formula & symmetry & system & theory & result \\
\hline
Tl2Zn3Se4 & P-4m2 & - & r2SCAN+rVV10 & heat of formation -0.66 eV atom⁻¹ \\
SiTe$_{2}$ & I4$_{1}$/a, tetragonal & - & r2SCAN+rVV10 & modulus of rigidity (G) 2 GPa; Young's modulus 6 GPa \\
InZn$_{3}$HgLiS$_{6}$ & Pm, monoclinic & start: r²SCAN, carriers: electrons & G₀W₀@r2SCAN, with spin-orbit coupling where it matters, averaged at 300 K, over all directions & ⟨m$_{e}$*⟩ (G₀W₀) 0.20 m_e \\
Ga$_{2}$Ru$_{6}$Hf$_{5}$ & I4/mmm, tetragonal & - & r2SCAN meta-GGA & calculated band gap 0.00 eV \\
PbPd$_{3}$Fe & I4/mmm, tetragonal & - & r2SCAN meta-GGA & calculated band gap 0.00 eV \\
CuK$_{4}$Cl$_{5}$ & P2/c, monoclinic & - & r2SCAN meta-GGA & cell volume per atom 30.5 Å3/atom \\
ZnBaS$_{2}$ & C2/c, monoclinic & - & r2SCAN+rVV10 & mass density 4.50 g/cm³; E$_{compound}$ − E$_{competing}$ phases 96 meV per atom; crystal binding energy relative to isolated atoms 4.15 eV atom⁻¹ \\
PtAgO$_{2}$ & Pmmm, orthorhombic & - & r2SCAN meta-GGA & compression modulus 127 GPa \\
TaLiO$_{2}$ & P6$_{3}$/mmc, hexagonal & - & r2SCAN+rVV10 & mass density 9.51 g/cm³; crystal binding energy relative to isolated atoms 6.49 eV atom⁻¹ \\
GaNbSc$_{2}$C$_{2}$ & P6$_{3}$/mmc, hexagonal & - & r2SCAN meta-GGA & heat of formation -0.74 eV atom⁻¹ \\
SbTe$_{2}$ & P-3m1, trigonal & - & r2SCAN+rVV10 & magnetic moment 0.00 Bohr magnetons per atom \\
CdTa$_{3}$ & C2/m, monoclinic & - & r2SCAN meta-GGA & mass density 14.63 g/cm³; E$_{compound}$ − E$_{competing}$ phases 61 meV per atom; crystal binding energy relative to isolated atoms 6.18 eV atom⁻¹; density of states at the Fermi level 0.88 per eV per atom \\